Simulation summary

| crystal | space group | method | volume [Å^3/atom] |
|---|---|---|---|
| BaTl2In2 | I4/mmm | DFT (r2SCAN) | 31.7 |